compound, case, method, remark, net Bader charge of the reacting Si atom at the TS [e], net Bader charge of the reacting O atom at the TS [e], net Bader charge of the reacting Mo atom at the TS [e], net Bader charge of the reacting Cl atom at the TS [e]
amorphous SiO2 with 4.1 OH per nm², "reaction [CHO2]* + MoO2Cl2 → Cl* + [CHO2]MoO2Cl at a full inhibitor layer of HCOOH (bound by HCOOH + OH* → CHO2* + H2O; 4.1 per nm²), less one molecule per cell,, 1.45 nm² cell", r2SCAN+rVV10, one patch of a glass that a learned potential made; the slab has a lower form, 3.29, -1.32, 2.57, -0.65